Simulation summary

We ran DFT (r2SCAN) on Zr3Pd4Ga4 in Immm and found that its interband ε2 (3 eV) is 12 and its interband ε2 (5 eV) is 11.
When La2SbO2 in I4/mmm, #139 is calculated with DFT (r2SCAN), the interband ε2 (3 eV) is 1.3 and the interband ε2 (5 eV) is 5.0.
We ran DFT (r2SCAN) on Mg2In8Sn in C2/m, #12 and found that its interband ε2 (3 eV) is 6.3 and its interband ε2 (5 eV) is 1.6.
We ran DFT (r2SCAN) on HfIr2Si2 in P4/nmm, #129 and found that its interband ε2 (0.5 eV) is 56, its interband ε2 (0.75 eV) is 29, its interband ε2 (1 eV) is 18, its interband ε2 (1.25 eV) is 14, its interband ε2 (1.5 eV) is 18 and its interband ε2 (2 eV) is 15.
When CaCuAgGe2 in I-4m2, #119 is calculated with DFT (r2SCAN), the interband ε2 (0.5 eV) is 28, the interband ε2 (0.75 eV) is 22, the interband ε2 (1 eV) is 18, the interband ε2 (1.25 eV) is 11, the interband ε2 (1.5 eV) is 9.6 and the interband ε2 (2 eV) is 9.1.
We ran DFT (r2SCAN) on Y12Pd5In in Immm, #71 and found that its interband ε2 (3 eV) is 7.8 and its interband ε2 (5 eV) is 7.3.
We ran DFT (r2SCAN) on Ta5Si3N in P63/mcm, #193 and found that its interband ε2 (3 eV) is 15 and its interband ε2 (5 eV) is 11.
We ran DFT (r2SCAN) on Ru2TaSn in I4/mmm, #139 and found that its interband ε2 (3 eV) is 41 and its interband ε2 (5 eV) is 12.
When CaLaIrGa in Amm2, #38 is calculated with DFT (r2SCAN), the interband ε2 (0.5 eV) is 55, the interband ε2 (0.75 eV) is 44, the interband ε2 (1 eV) is 37, the interband ε2 (1.25 eV) is 29, the interband ε2 (1.5 eV) is 23 and the interband ε2 (2 eV) is 20.
We ran DFT (r2SCAN) on La3Mg3Al8 in Immm, #71 and found that its interband ε2 (0.5 eV) is 65, its interband ε2 (0.75 eV) is 47, its interband ε2 (1 eV) is 41, its interband ε2 (1.25 eV) is 37, its interband ε2 (1.5 eV) is 32 and its interband ε2 (2 eV) is 28.
We ran DFT (r2SCAN) on Tb5Tl3 in P63/mcm, #193 and found that its interband ε2 (0.5 eV) is 48, its interband ε2 (0.75 eV) is 31, its interband ε2 (1 eV) is 22, its interband ε2 (1.25 eV) is 20, its interband ε2 (1.5 eV) is 23 and its interband ε2 (2 eV) is 20.
When Ba2Ca3Al5Sn in P-6m2, #187 is calculated with DFT (r2SCAN), the interband ε2 (0.5 eV) is 19, the interband ε2 (0.75 eV) is 34, the interband ε2 (1 eV) is 41, the interband ε2 (1.25 eV) is 32, the interband ε2 (1.5 eV) is 26 and the interband ε2 (2 eV) is 18.